Simulation summary

Task: estimate the LAK result for Zr5AgSb3 (P63/mcm) (r2SCAN structure).
Answer: product of bulk resistivity and electron mean free path for current along a, with constant mean free path 39.4 ×10⁻¹⁶ Ω m², ρ₀λ product along c (constant mean free path approximation) 15.5 ×10⁻¹⁶ Ω m² and ρλ product (constant mean free path, from the direction-averaged conductivity) 26.1 ×10⁻¹⁶ Ω m²

Task: estimate the PBEsol result for Al₉Rh₂ (P2₁/c, no. 14) (r2SCAN structure, axes a < b < c).
Answer: ρλ product (constant mean free path, from the direction-averaged conductivity) 25.2 ×10⁻¹⁶ Ω m²

Task: estimate the r²SCAN result for OsHfGe (P6̄2m, no. 189) (r2SCAN structure).
Answer: product of bulk resistivity and electron mean free path for current along a, with constant mean free path 38.7 ×10⁻¹⁶ Ω m², ρ₀λ product along c (constant mean free path approximation) 7.37 ×10⁻¹⁶ Ω m² and ρλ product (constant mean free path, from the direction-averaged conductivity) 16.0 ×10⁻¹⁶ Ω m²

Task: estimate the TASK result for CoSn-type PbRh (remark: not checked against measurements; the lattice has imaginary phonons at 295 K in one or more functionals).
Answer: product of bulk resistivity and electron mean free path for current along a, with constant mean free path 50.5 ×10⁻¹⁶ Ω m², ρ₀λ product along c (constant mean free path approximation) 6.71 ×10⁻¹⁶ Ω m² and (ρ₀λ)_avg, average over transport directions, constant mean free path 15.9 ×10⁻¹⁶ Ω m²